Computed values

perovskite SrZrO3 with 1 W substituting for Zr and 1 Sr vacancy per 8 formula units, stress-free P1 cell, most stable ordering found, pseudocubic frame with a ≤ b ≤ c, single-domain state at 0 K, strain held fixed / r²SCAN+rVV10 with PBEsol's Born charges and ε∞ (remark: not checked against measurements; the cell is polar, so this may be a frozen ferroelectric's response) / secant permittivity along a between ±1 MV/cm 49.5 / change in a-axis polarization from 0 to 1 MV/cm for the field polarity with the smaller response 3.92 μC cm⁻² / energy stored per unit volume at 1 MV/cm along a, in the less easily polarised sense 1.89 J/cm³ / ΔPa at E = 1 MV/cm (softer polarity) 4.68 μC cm⁻² / ESD at 1 MV/cm along a (softer bias polarity) 2.36 J/cm³
rutile TiO2 with 1 Zn for Ti and 2 Ta for Ti in 16 formula units, lowest arrangement found, stress-free, space group Cm, the ideal rutile cell's axes a ≤ b, single domain at 0 K and fixed strain / r²SCAN+rVV10 with PBEsol's Born charges and ε∞ (remark: this method missed its lab check; the rutile cell can't hold a distortion that may lower it; functionals disagree on how polar it is; seems to include a switch that may be irreversible; the cell is polar, so this may be a frozen ferroelectric's response; undoped rutile TiO2 comes out much too soft) / dielectric constant along c between fields of ±1 MV/cm 246 / polarization change ΔP from 0 to 1 MV/cm along the stiffer of the ±c directions 15.99 μC cm⁻² / dielectric energy density at 1 MV/cm along the stiffer of the ±c directions 6.83 J/cm³ / change in c-axis polarization on applying 1 MV/cm along c with the softer polarity 27.38 μC cm⁻² / stored energy density at 1 MV/cm along c (softer field polarity) 8.97 J/cm³
anatase-structured TiO2–SnO2 ordered as a (100) superlattice, 2 and 1 cation planes in turn, stress-free, space group Imma, the ideal anatase cell's axes, single domain at 0 K and fixed strain / r²SCAN+rVV10 with PBEsol's Born charges and ε∞ (remark: this method missed its lab check) / out-of-plane εr between E = ±1 MV/cm 37.5 / P(1 MV/cm) − P(0) normal to the layers 3.23 μC cm⁻² / energy stored per unit volume at 1 MV/cm along the layer normal 1.61 J/cm³
(Y_Mg)_2(V_Mg)_1 in rock-salt MgO, 16-f.u. cell, stress-free C2 cell, most stable ordering found, pseudocubic frame with a ≤ b ≤ c, single-domain state at 0 K, strain held fixed / r²SCAN+rVV10 with PBEsol's Born charges and ε∞ (remark: not checked against measurements; r2SCAN+rVV10 misses the rise in permittivity seen in real (Be,Mg)O films) / dielectric constant along c between fields of ±1 MV/cm 13.9 / Pc(Ec = 1 MV/cm) − Pc(0) for a field along c 1.14 μC cm⁻² / energy-storage density W at E = 1 MV/cm (E ∥ c) 0.57 J/cm³